First-principles data

Calculations on AsCa2OSbSr2 in I4mm, #107 with r2SCAN+rVV10 yield an energy of formation of -1.96 eV/atom.

With r2SCAN+rVV10, we obtain for Li2TeBr6 in P-31m an energy of formation of -1.00 eV/atom.

With r2SCAN+rVV10, we obtain for Ag2MnP2S6 in C2/c, #15 an energy of formation of -0.46 eV/atom.

With DFT-r2SCAN, we obtain for Nb4AuAl intermetallic in Cmmm, #65 an energy of formation of -0.24 eV/atom.

Calculations on Sc5IrBi2 in Pnma with DFT-r2SCAN yield an energy of formation of -0.80 eV/atom.

Calculations on C12H17NO5S in P-1, #2 with r2SCAN+rVV10 yield an energy of formation of -0.34 eV/atom.

Calculations on Na2PuS3 in C2/m with DFT-r2SCAN yield an energy of formation of -1.70 eV/atom.

With DFT-r2SCAN, we obtain for La3Co2Ga2 intermetallic in Immm, #71 an energy of formation of -0.33 eV/atom.

Calculations on BaSbAs in Amm2 with r2SCAN+rVV10 yield an energy of formation of -0.95 eV/atom.

Calculations on La5Pd2Au intermetallic in I4/mcm, #140 with DFT-r2SCAN yield an energy of formation of -0.63 eV/atom.

Calculations on EuBi2O4At in P4/mmm with DFT-r2SCAN yield an energy of formation of -1.83 eV/atom.

Calculations on Ti5MoAl2 in I4/mmm with DFT-r2SCAN yield an energy of formation of -0.28 eV/atom.

Calculations on copper magnesium tin sulfide (Cu2MgSnS4) in I-42m, #121 with DFT-r2SCAN yield an energy of formation of -0.73 eV/atom.

Calculations on strontium zinc silicide (Sr2Zn2Si3) in Cmcm, #63 with DFT-r2SCAN yield an energy of formation of -0.36 eV/atom.

With r2SCAN+rVV10, we obtain for Na4La3ScTe8 in R-3m an energy of formation of -1.56 eV/atom.

With DFT-r2SCAN, we obtain for Ti2TaBi in P4/mmm an energy of formation of -0.12 eV/atom.

Calculations on Rh2GaAl intermetallic in Fm-3m, #225 with DFT-r2SCAN yield an energy of formation of -0.94 eV/atom.

With DFT-r2SCAN, we obtain for LaPt3Au9 intermetallic in C2/m, #12 an energy of formation of -0.30 eV/atom.

Calculations on Zn3Ga2 in R-3m with DFT-r2SCAN yield an energy of formation of 0.08 eV/atom.

Experiment gives Sc2S3 (Fddd) a formation enthalpy of -1171.5 kJ/mol (298 K). With r2SCAN+rVV10, we obtain for scandium sulfide (Sc2S3) in R-3m, #166 an energy of formation of -2.12 eV/atom.

Calculations on Au2KS4Sb in I222, #23 with r2SCAN+rVV10 yield an energy of formation of -0.41 eV/atom.

Calculations on HfPSbZr in P63mc, #186 with DFT-r2SCAN yield an energy of formation of -1.20 eV/atom.

With DFT-r2SCAN, we obtain for LaNiCuAs2 in I-4m2 an energy of formation of -0.81 eV/atom.

With DFT-r2SCAN, we obtain for YbAcS3 in Cmcm an energy of formation of -2.31 eV/atom.

With DFT-r2SCAN, we obtain for CsKCaH4 in I4mm an energy of formation of -0.43 eV/atom.

Calculations on At2Ce2Sn in R-3m, #166 with r2SCAN+rVV10 yield an energy of formation of -1.15 eV/atom.

With DFT-r2SCAN, we obtain for rhodium iridium zinc silicide (RhIrZnSi) in F-43m, #216 an energy of formation of -0.57 eV/atom.

Calculations on AsLa4PtS2 in P2/m, #10 with r2SCAN+rVV10 yield an energy of formation of -1.93 eV/atom.

With r2SCAN+rVV10, we obtain for (C2H10N2)(C4H2O4) in P-1, #2 an energy of formation of -0.51 eV/atom.

With DFT-r2SCAN, we obtain for Sc2AgAuSn2 intermetallic in Pm, #6 an energy of formation of -0.66 eV/atom.

Calculations on ZrTi3Ru2 intermetallic in P4/mmm, #123 with DFT-r2SCAN yield an energy of formation of -0.53 eV/atom.

With r2SCAN+rVV10, we obtain for BrClCuO2Pb2 in Cm, #8 an energy of formation of -1.15 eV/atom.